When an In atom (bonded to 5 O at 2.10 to 2.17 Å) in low-density amorphous InGaZnO4 (5.53 g/cm³) (quenched structure 2, no defects) is calculated with r²SCAN with semicore states (remark: such values missed their lab check, which had only other elements; a learned potential made the glass; the sign means little, as η is near 1), the quadrupole coupling C_Q of ¹¹⁵In is 241 MHz.